Computed values

r2SCAN+rVV10 predicts that the reaction Hf-O + HBr → Hf-Br + H-O of one molecule with one Hf-O bond in non-crystalline HfSiO4 (at one 1.99 Å bond picked for a low transition state, with the attacked Hf bonded to 5 O, and the leaving O to 1 Si and 1 Hf at an angle of 109° to the bond, at the transition state) (remark: a learned potential made the glass; the attacked bond doesn't fully break) has a Bader charge of the attacked Hf of 2.59 e, a Bader charge of the leaving O of -1.45 e, a Bader charge of the molecule's Br of -0.41 e and a Bader charge of the transferred H of 0.39 e. rev-vdW-DF2 gives the band of the Al-N stretch of N bonded to Al and two C (mixed with the symmetric N-C stretch of CH3 bonded to N; one mode per cell) at the reacting site after the step Hf(NMe2)4 → Hf(NMe2)3* + NMe2* on clean (111) surface of aluminum (cell area 1.1 nm²) (remark: not checked against measurements; the product may have lower forms) an infrared intensity (per cell, field normal to the surface) of 2.6 km/mol. G0W0@ωB97X-D3(BJ)//ωB97X-D3(BJ) predicts that gaseous YCl3(OH2) (name: aquatrichloroyttrium) (remark: not checked against measurements) has a binding energy of occupied level 7 (counted from the highest, with levels of like energy grouped) of 21.8 eV, a binding energy of occupied level 8 (counted from the highest, with levels of like energy grouped) of 23.7 eV, a binding energy of occupied level 9 (counted from the highest, with levels of like energy grouped) of 33.5 eV, a binding energy of occupied level 10 (counted from the highest, with levels of like energy grouped) of 33.5 eV and a binding energy of occupied level 11 (counted from the highest, with levels of like energy grouped) of 35.4 eV. optB88-vdW//rev-vdW-DF2 gives CH3CH2CH2CH2(ads) → CH3CH2CH2CH(ads) + H(ads) on Al/Cu-terminated η2-CuAl(001) in the b < c < a axis setting (remark: not checked against measurements) a reaction energy (each species adsorbed separately) of 0.44 eV. DFT (r2SCAN) predicts that an O atom (bonded to 2 In and 1 Zn; 1.97 Å from the defect) at an O vacancy (charge +2; the missing O was bonded to 3 In and 1 Ga; nearest metals In at 2.0 Å, In at 2.2 Å, Ga at 2.4 Å, In at 2.8 Å and Zn at 3.6 Å) in low-density amorphous InGaZnO4 (4.75 g/cm³) (remark: not checked against measurements; a learned potential made the glass; includes a lasting rearrangement of the glass; without the cell's charged background, about 0.2 eV higher per unit of positive charge; with the core hole its sign may differ) has an initial-state O 1s binding-energy shift (relative to its element's mean in the defect-free film) of 0.04 eV and an initial-state O 1s binding-energy shift (relative to the same atom without the defect) of 0.38 eV. DFT (r2SCAN) gives an O atom (bonded to 1 In and 2 Zn; 2.78 Å from the defect) at interstitial H (charge -1; as H on metal; nearest metals In at 1.8 Å, Zn at 2.4 Å, Zn at 2.5 Å, In at 2.8 Å and Zn at 3.0 Å) in amorphous In-Ga-Zn-O (In:Ga:Zn = 2:1:3) (remark: not checked against measurements; a learned potential made the glass; usually not the lowest form at this charge; without the cell's charged background, about 0.2 eV higher per unit of positive charge; with the core hole its sign may differ) an initial-state O 1s binding-energy shift (relative to its element's mean in the defect-free film) of -0.25 eV and an initial-state O 1s binding-energy shift (relative to the same atom without the defect) of 0.12 eV. DFT (PBEsol) predicts that Os on Nb's site at the 1/2⟨111⟩ edge dislocation in Nb (Im-3m) (Burgers vector 1/2⟨111⟩, line along ⟨112⟩, glide plane (110), one defect per 8.0 Å of line) has a distance from Os to its nearest atom (in the bulk) of 2.78 Å and a Löwdin charge of Os (in the bulk) of 0.20 e. r2SCAN with a full core hole predicts that an O atom (neighbours Zn at 2.00 Å (which has 4 O), Zn at 2.01 Å (4 O), Zn at 2.05 Å (4 O), Zn at 2.06 Å (4 O); 2.86 Å from the defect) at an O vacancy (charge +2; the missing O was bonded to 1 Ga and 3 Zn; nearest metals Zn at 2.2 Å, Zn at 2.4 Å, Zn at 2.8 Å, Ga at 2.9 Å and Ga at 3.1 Å) in amorphous Ga-Zn mixed oxide with a molar Ga-to-Zn ratio of 1:5 (1 eV broadening applied, energy calibrant: measured ZnO peak) (remark: such values missed their lab check; a learned potential made the glass; includes a lasting rearrangement of the glass) has an onset of the O K-edge absorption (where the cross-section reaches 0.25 Mb) of 531.57 eV, a centroid of the O K-edge absorption (over 528 to 548 eV) of 538.35 eV, a peak energy of the O K-edge absorption (1st of 3 peaks) of 532.6 eV, a peak energy of the O K-edge absorption (2nd of 3 peaks) of 535.3 eV and a peak energy of the O K-edge absorption (3rd of 3 peaks) of 541.9 eV.